Simulation summary

InGaZnO4 (amorphous, OH coverage 6.9 nm⁻²), reaction OH* + EtSH → SEt* + H2O (surface group's replacement), 1.16 nm² supercell
functional: r2SCAN+rVV10
remark: one patch of a glass that a learned potential made; charges from the smooth valence density
QTAIM charge on the reacting O atom at the transition state: -1.28 e
QTAIM charge on the reacting S atom at the transition state: -0.48 e
QTAIM charge on the reacting H atom at the transition state: 0.47 e